crystal & case & functional & remark & apparent barrier (transition state vs. separated reactants) [eV] & barrier height measured from the adsorbed state [eV] \\
\hline
amorphous SiO2 with 4.1 OH per nm² & reaction [C4H10O2Si]H* + MoO2Cl2 → [C4H10O2Si]MoO2Cl* + HCl at a full inhibitor layer of butyltrihydroxysilane (bound by Si(nBu)(OH)3 + H* → SiC4H11O2* + H2O; 2.8 per nm²), less one molecule per cell,, 1.45 nm² cell & HSE06-D3(BJ)//r²SCAN+rVV10 & not checked against measurements; an unconfirmed saddle; one patch of a glass that a learned potential made; the slab has a lower form & -0.31 & 0.72 \\